DFT results

According to r²SCAN, Hf2Zn2In (P4/mbm, No. 127) has a ρλ along the worst axis of 34.7 ×10⁻¹⁶ Ω m².